Calculated properties

The ligand transfer O* + Htfac → O-H* + tfac* (tfac = trifluoroacetylacetonate), which hands tfac to a top Zn atom (originally bonded to 3 O) on clean wurtzite ZnO(101̄0) surface (periodic surface cell, 1.34 nm² in area) was studied in r2SCAN+rVV10 (remark: the saddle covers only a later part of the step; the saddle may be that of another motion), where its Bader charge of the reacting Zn at the TS equals 1.29 e and its Bader charge of the reacting H at the TS equals 0.66 e.